{"compound": "H-Si(111) with one Si-H bond on each topmost Si atom", "system": "recoil ejection of SiH from the surface, 1.15 nm² cell, 0 K, one simulation of a 8.74 eV kick along the outward normal to the whole SiH unit, which is anchored by 3 Si-Si bonds and whose Si sits 1.50 Å below the top atom", "method": "r2SCAN molecular dynamics", "magnetic moment enclosed by the atom-centred spheres of the SiH at a simulation time of 110.43 fs [μ_B]": 0.28}
{"compound": "Zr adatom on free-standing graphene with a divacancy having 4 edge C atoms substituted by O", "system": "activated state for permeation through the membrane", "method": "r2SCAN+rVV10", "E_def of the sheet [eV]": 7.94}
{"compound": "isolated V atom on substrate-free 1H-MoS2 single layer with a same-side S vacancy pair on nearest-neighbour sites of the upper face", "method": "RPBE on r2SCAN+rVV10 geometries", "remark": "the same calculation in r2SCAN+rVV10 missed its lab check", "−ΔE_ads at the most stable site, relative to the free atom [eV]": 3.90, "energy at the top of the pass-through barrier, relative to the atom far from the sheet [eV]": -1.29, "energy at the most stable site relative to an adatom on the pristine sheet [eV]": -1.88, "ETS for penetration vs. adatom on the pristine sheet [eV]": 0.73}
{"compound": "intermediate (IM) on the aqueous-phase pathway for Ta–O bond breaking by NH3 in the TaO(OH)2-OTaO(OH)2 cluster model of Ta2O5", "system": "3 further explicit waters, etchant at 1 mol/L, a path on which the metal first binds the new group; at this point: with the bond whole and a new group other than water on the metal", "method": "B3LYP-D4/C-PCM", "Ta-O bond distance (bond to the leaving group) [Å]": 1.899, "interatomic distance between Ta and N in the new bond [Å]": 2.336, "entering group–reaction centre–leaving group bond angle [degrees]": 83}
{"compound": "TiN(001)/m-HfO2(010)/TiN(001) stack with 3.7 extra O atoms per nm²", "system": "O atom (bonded to 1 Ti at 2.08 Å and 3 Hf at 2.19 to 2.25 Å; 2.8 Å from the defect's centre; 2.1 Å into the monoclinic HfO2(010) from the electrode's outer plane) at an O vacancy (2.0 Å into the monoclinic HfO2(010) from the electrode's outer plane) in a stack", "method": "PBEsol ΔSCF on r2SCAN geometries", "remark": "atoms' shifts narrowly missed their lab check; one small model of the interface; includes a wider rearrangement of the stack; atoms move off their sites; the defect has rebonded away from its first site", "O 1s chemical shift relative to the same atom in the absence of the defect [eV]": 0.33, "O 1s chemical shift due to initial-state effects, relative to the same atom in the defect-free system [eV]": 0.24, "final-state term of ΔEB(O 1s) relative to the same atom in the defect-free model [eV]": 0.09}
{"compound": "amorphous Si3N4 surface with 4.3 NH2 nm⁻² and 4.3 NH nm⁻²", "system": "H2 adsorbed on a full inhibitor layer of trichloro(propyl)silane (bound by Si(nPr)Cl3 + H* → SiC3H7Cl2* + HCl; 2.6 per nm²), 1.16 nm² surface unit cell, gas-phase pressure of 10 Pa", "method": "transition-state theory on rev-vdW-DF2//r2SCAN+rVV10", "remark": "r2SCAN+rVV10 missed its lab check on layers' densities and losses; one patch of a glass that a learned potential made; the slab has a lower form", "lg θeq for molecular adsorption at 250 °C, with no reactions considered": -7.9}
{"compound": "AlN(0001), with NH2 on three in four of the top Al atoms and NH3 on the rest", "system": "C atom (in C4HF5; bonded to 2 F and C, and to N of the surface) of reacted hexafluorobutadiene (split into C4HF5 (with H from the slab, on N) and F (with no bond to the surface)), coverage 1.00 per nm²", "method": "r2SCAN ΔSCF on r2SCAN+rVV10 geometries", "remark": "its lab check passed, but had no case like this; the slab has an unscreened polarization field; the slab's own field lowers the top's lines by roughly 0.55 eV against the substrate's; other products may be lower", "binding energy Eb of the carbon 1s level with respect to the vacuum level of the surface without adsorbates (calibrated to one measured line) [eV]": 293.82}
{"compound": "isolated system of one neutral krypton atom and one neutral rhodium atom", "system": "lowest-lying state found, unrestricted orbitals", "method": "scalar-relativistic Hartree-Fock", "remark": "unlike r2SCAN's", "2M_S at R = 0.35 Å": 3, "2M_S at R = 2.2 Å": 3, "2M_S at R = 2.4 Å": 3}
{"compound": "the reaction SiCl3I* → SiCl2I* + Cl* on Si-terminated MnP-type RhSi(011) (axes b < a < c)", "method": "harmonic transition-state theory on rev-vdW-DF2", "remark": "this method missed its lab check on barriers; further bonds break past the saddle", "lg(k_fwd/s⁻¹) at 200 °C": 10.1, "lg(k_fwd/s⁻¹) at 300 °C": 10.6, "lg(k_fwd/s⁻¹) at 400 °C": 10.9, "log10 of the reverse rate constant in s⁻¹ at 300 °C, per site at unit coverages": -2.4, "common logarithm of the reaction probability per molecule striking the surface from the gas at 300 °C": -0.7}
{"compound": "amorphous InGaZnO4", "system": "O atom (bonded to 2 In and 2 Ga; 2.61 Å from the defect) at an O vacancy holding one H (charge +1; as H on metal; the missing O was bonded to 1 In, 1 Ga and 1 Zn; nearest metals Ga at 2.0 Å, In at 2.3 Å, Zn at 2.5 Å, Ga at 2.8 Å and Ga at 3.2 Å)", "method": "HSE06 on r2SCAN geometries", "remark": "such values missed their lab check; a learned potential made the glass", "¹⁷O quadrupolar coupling constant C_Q [MHz]": 2.59}
{"compound": "the gas-phase reaction B(vinyl)3 → B(vinyl)2 + vinyl", "method": "a collision-limit estimate on ωB97M-V//PBE0-D3(BJ)", "remark": "not checked against measurements", "log10 of an upper bound on the high-pressure rate constant in s⁻¹ at 200 °C": -29.8, "log10 of an upper bound on the high-pressure rate constant in s⁻¹ at 300 °C": -21.0, "log10 of an upper bound on the high-pressure rate constant in s⁻¹ at 400 °C": -14.9}
{"compound": "the hcp Ru(0001) / about 7 Å of melt-quenched TiO / hcp Ru(0001) junction", "system": "the lowest in energy of 3 small samples, listed from the bottom up, close-packed rows parallel", "method": "RPBE", "remark": "the same calculation in r2SCAN missed its lab check; a learned potential made the glass", "rigid work of separation at the weakest rigid cut [J m-2]": 3.27, "W_sep (relaxed) at the weakest rigid cut [J m-2]": 1.43, "unrelaxed Wad, lower Ru/TiO [J m-2]": 4.80, "rigid W_sep between the TiO and the upper Ru [J m-2]": 4.94}